Calculated properties

single Bi adatom on hydroxylated monoclinic HfO2(-111), with 2.3 terminal OH and 2.3 bridging OH per nm², unreacted with the surface by r2SCAN+rVV10 (remark: this method missed its lab check) -> adatom binding energy E_b, free-atom reference (positive = bound) 0.67 eV